Pt2In3 (P-3m1), Bi substituting for In (6-fold site), 1 in 18 by PET-OMat-S (machine-learned potential) → substitutional energy 1.0 eV
Au₃Bi₂Sn (Fmmm) by DFT-HSE06 → V/N 25 Å3/atom
Pt₅Ru (P4/mmm) by DFT-HSE06 → calculated energy gap 0.0 eV
copper(I) tetracyanoborate (P4̄3m), Zn incorporated on the B sublattice, 1 in 4 by DFT (LDA) → total spin magnetic moment of the cell 1 Bohr magnetons, largest local spin magnetic moment μ_spin 0.195 Bohr magnetons